Simulation summary

SrCaNI (space group No. 160) by DFT-PBEsol → average electron effective mass 0.50 m_0
Li2SnMg2Te4 (space group No. 12) by DFT (LDA) (remark: doubtful) → average electron effective mass 0.42 m_0